Computed values

| compound | space group | theory | remark | result |
|---|---|---|---|---|
| CrY | No. 57 | DFT (r2SCAN) | the magnetic order is undecided | highest magnetic moment on any atom 3.23 Bohr magnetons; magnetization 0.16 T; absolute value of the spin polarization at E_F 4 % |
| Al3TcO6 | P2/c | DFT (r2SCAN) | - | highest magnetic moment on any atom 0.60 Bohr magnetons; magnetization 0.00 T; energy change from FM to the most stable non-FM ordering -7.5 meV per magnetic atom |